First-principles data

- IrNiSn4 in #123: DFT (PBEsol) basal-plane ρλ 15.20 10⁻¹⁶ Ω m², ρλ along the c-axis 20.40 10⁻¹⁶ Ω m², Hill-averaged Poisson ratio 0.326, polycrystalline P-wave velocity 4.170 km s⁻¹, vt (polycrystal) 2.119 km s⁻¹, ΘD (elastic) 258.2 K
- PbGeSi6 in Amm2: r2SCAN meta-GGA calculated density 4.143 g/cm3, mean NN distance 2.401 angstrom, lattice parameter a 3.975 angstrom, unit-cell parameter b 7.981 angstrom, c lattice constant 11.33 angstrom, average of the 4 shortest interatomic distances from the Pb site 2.571 angstrom